Computed values

With DFT-PBEsol, we obtain for HfO2 in the tetragonal P42/nmc phase (epitaxial constraint: polar phase (111), biaxial strain +1%, orientation chosen by lowest energy for this phase) (remark: the same calculation in r2SCAN+rVV10 missed its lab check) an energy relative to the polar Pca21 film of 72.0 meV per formula unit.

Calculations on gaseous GeMe2Et (name: ethyldimethylgermanium) with r²SCAN-D4//ωB97X-D3(BJ) (remark: not checked against measurements) yield a vertical ionization energy of 7.24 eV, an adiabatic ionization energy of 6.27 eV, a vertical electron affinity of 0.46 eV, an adiabatic electron affinity of 1.17 eV and an anion vertical detachment energy of 1.65 eV.